{"compound": "the reaction Ru(cymene)(tmm)* → Ru(cyclo[C(C(CH3)2)CHCHC(CH3)CHCH])(tmm)* + H* on Ru(0001)", "system": "cymene: p-cymene, tmm: trimethylenemethane", "method": "harmonic transition-state theory on RPBE//rev-vdW-DF2", "log10 of the backward rate constant in s⁻¹ (300 °C, per site at unit coverages)": -10.1, "log10 of the reaction probability per collision from the gas (300 °C)": -16.9}
{"compound": "H2* → 2 H* on H-precovered Mo(110) (10.7 H/nm²)", "system": "1.12 nm² cell", "method": "harmonic transition-state theory on rev-vdW-DF2", "remark": "this method missed its lab check on clean surfaces' barriers", "log10 of the backward rate constant in s⁻¹ (300 °C, per site at unit coverages)": 4.2, "log10 of the reaction probability per collision from the gas (300 °C, if the layer doesn't block it)": -0.4}